Computed values

Compound & Space group & Functional & Cell volume per atom [A^3/atom] \\
\hline
Mg2Si5O12 & I222 & r2SCAN & 14.0 \\